{"formula": "AlIn2NSb2", "sg": "F222", "xc": "HSE06", "remark": "doubtful: it includes the strain energy of another functional's geometry", "formation energy [eV/atom]": 0.4}
{"formula": "SnCoAg2S4", "sg": "I-42m", "xc": "r2SCAN", "formation energy [eV/atom]": -0.4}
{"formula": "AlPb4Ca5", "sg": "P4/mmm", "xc": "rev-vdW-DF2", "remark": "doubtful: it includes the strain energy of another functional's geometry", "formation energy [eV/atom]": -0.5}
{"formula": "TaNbW2Ru4Co8", "sg": "I4mm", "xc": "r2SCAN", "formation energy [eV/atom]": 0.0}
{"formula": "RhLi2O3", "sg": "Immm", "xc": "RPA@r2SCAN", "formation energy [eV/atom]": -1.5}
{"formula": "TiTa2Nb4", "sg": "C2/m", "xc": "r2SCAN", "formation energy [eV/atom]": 0.0}
{"formula": "Si2ZrGeO8", "sg": "I-42m", "xc": "MACE-MPA-0 (machine-learned potential)", "formation energy [eV/atom]": -2.4}
{"formula": "In3AlP3As", "sg": "Pm", "xc": "PBEsol", "formation energy [eV/atom]": -0.3}